## Ca2TeO5 [No. 15]
r²SCAN results
mean Ca on-site force constant: 132 N/m
mean Te on-site force constant: 745 N/m
mean O on-site force constant: 217 N/m

## ordered Mg0.25Cd0.75O [No. 65]
r²SCAN results
mean Mg on-site force constant: 102 N/m
mean Cd on-site force constant: 149 N/m
mean O on-site force constant: 122 N/m

## GdPdP [No. 194]
r²SCAN results
mean Gd on-site force constant: 92 N/m
mean Pd on-site force constant: 117 N/m
mean P on-site force constant: 132 N/m

## Ti2Sn3O10 [No. 35]
r²SCAN results
mean Ti on-site force constant: 285 N/m
mean Sn on-site force constant: 414 N/m
mean O on-site force constant: 224 N/m